Task: estimate the GAM result for hexagonal Ni3N(11-20) surface (P6_322, hexagonal) (d_slab = 11.4 Å).
Answer: electron work function 4.40 eV

Task: estimate the optB88-vdW result for tetragonal TiV5Sb2 (P-4m2, tetragonal).
Answer: electronic DOS in a window of about ±0.4 eV centered on the Fermi energy 1.164 states/eV per atom